DFT results

When trigonal In3CuCo (#156) (+3% (11-20) biaxial strain) is calculated with HSE06, the density of states within about 0.2 eV of the Fermi level is 0.302 states/eV per atom.
We ran PBEsol on tetragonal GaCuMg4 (#97) and found that its density of states within about 0.2 eV of the Fermi level is 0.404 states/eV per atom, its Drude plasma energy (mean over directions) is 6.552 eV, its Drude plasma energy (in the basal plane) is 6.527 eV, its Drude plasma energy (along c) is 6.603 eV, its resistivity times mean free path, ρλ (mean over directions) is 10.72 10⁻¹⁶ Ω m² and its resistivity times mean free path, ρλ (in the basal plane) is 10.58 10⁻¹⁶ Ω m².
When cubic Cu3LaB (#221) is calculated with PBEsol, the density of states within about 0.2 eV of the Fermi level is 0.562 states/eV per atom, the shear modulus (Hill average) is 33.10 GPa, the Young's modulus (Hill average) is 90.78 GPa, the elastic constant C11 is 214.1 GPa, the elastic constant C12 is 69.43 GPa and the elastic constant C44 is 18.41 GPa.
We ran HSE06 on tetragonal AlIr2Mo (#123) (using the MoNi2Al cell parameters) and found that its density of states within about 0.2 eV of the Fermi level is 0.240 states/eV per atom and its mean Fermi velocity is 8.447 10⁵ m/s.
When trigonal AlZnAu2Li (#156) (using the MgAu2ZnAl cell parameters) is calculated with PBEsol+D3(BJ), the density of states within about 0.2 eV of the Fermi level is 0.339 states/eV per atom.
We ran r2SCAN on cubic Co2LiSi (#225) and found that its density of states within about 0.2 eV of the Fermi level is 0.388 states/eV per atom and its mean Fermi velocity is 5.390 10⁵ m/s.
When orthorhombic GaAu2Ni (#47) is calculated with WC, the density of states within about 0.2 eV of the Fermi level is 0.606 states/eV per atom and the mean Fermi velocity is 5.022 10⁵ m/s.
We ran r2SCAN on BaSrPdGa (R3m) (at 4 GPa) and found that its density of states within about 0.2 eV of the Fermi level is 1.007 states/eV per atom and its mean Fermi velocity is 3.084 10⁵ m/s.
When tetragonal Zn3HfIn2 (#123) is calculated with HSE06, the density of states within about 0.2 eV of the Fermi level is 0.344 states/eV per atom.
When tetragonal RhNb (#123) (+1.6% (100) biaxial strain) is calculated with r2SCAN, the density of states within about 0.2 eV of the Fermi level is 0.817 states/eV per atom, the mean Fermi velocity is 6.202 10⁵ m/s, the energy relative to the unstrained cell is 10.64 meV/atom and the mean in-plane stress, positive in tension is 6.737 GPa.
We ran PBEsol on hexagonal ZrBaSe2 (#194) and found that its density of states within about 0.2 eV of the Fermi level is 0.741 states/eV per atom.
When TiTaSi2 (P2/m) (on the lattice of TiTaAl2) is calculated with r2SCAN, the density of states within about 0.2 eV of the Fermi level is 0.745 states/eV per atom and the mean Fermi velocity is 4.439 10⁵ m/s.
We ran LDA on TiSnTe4 (P3m1) and found that its density of states within about 0.2 eV of the Fermi level is 0.608 states/eV per atom.
When cubic GaCu2Zr (#225) is calculated with r2SCAN, the density of states within about 0.2 eV of the Fermi level is 0.280 states/eV per atom, the mean Fermi velocity is 7.941 10⁵ m/s, the Drude plasma energy (mean over directions) is 5.546 eV and the resistivity times mean free path, ρλ (mean over directions) is 12.40 10⁻¹⁶ Ω m².
We ran optB86b-vdW on V5RuSi2 (P-4m2) and found that its density of states within about 0.2 eV of the Fermi level is 0.522 states/eV per atom.
When BaSr3Zn2 (P4mm) is calculated with r2SCAN+SOC, the density of states within about 0.2 eV of the Fermi level is 0.825 states/eV per atom.
We ran optB86b-vdW on monoclinic SnAgAuBaGe (#5) and found that its density of states within about 0.2 eV of the Fermi level is 0.363 states/eV per atom.
We ran r2SCAN+rVV10 on trigonal Ti2SSe2Te (#156) and found that its density of states within about 0.2 eV of the Fermi level is 0.316 states/eV per atom.
When orthorhombic MoZrGe4 (#65) is calculated with LDA, the density of states within about 0.2 eV of the Fermi level is 0.391 states/eV per atom.
When Ti5Te (Cmmm) (at 16 GPa) is calculated with PBEsol, the density of states within about 0.2 eV of the Fermi level is 1.290 states/eV per atom.
When hexagonal InSc2N (#194) (using the Y2InN cell parameters) is calculated with vdW-DF2, the density of states within about 0.2 eV of the Fermi level is 0.731 states/eV per atom.
When α-As (uniaxial [11-20] strain of -1%) is calculated with r2SCAN+D3(BJ), the density of states within about 0.2 eV of the Fermi level is 0.078 states/eV per atom, the energy relative to the unstrained cell is 0.611 meV/atom and the uniaxial stress, positive in tension is -0.914 GPa.
We ran MS1 on W2GaC (P63/mmc) and found that its density of states within about 0.2 eV of the Fermi level is 0.515 states/eV per atom.
We ran r2SCAN on trigonal In3NAsSb (#156) (uniaxial [1-100] strain of -0.5%) and found that its density of states within about 0.2 eV of the Fermi level is 0.161 states/eV per atom, its resistivity times mean free path, ρλ (mean over directions) is 68.81 10⁻¹⁶ Ω m², its energy relative to the unstrained cell is 0.082 meV/atom and its uniaxial stress, positive in tension is -0.221 GPa.